Computed values

Compound & Case & Method & Remark & E(+2/+1) − E$_V$, with E$_V$ of amorphous InGaZn$_4$O$_7$ [eV] \\
\hline
substitutional C on an O site near the amorphous Al$_2$O$_3$/amorphous InGaZn$_4$O$_7$ interface & 6.6 Å deep in a-InGaZn$_4$O$_7$, measured from interface 1 & r²SCAN & one site in one model; one charge is only metastable; includes a wider rearrangement of the stack; the same calculation in HSE06 missed its lab check & 2.61 \\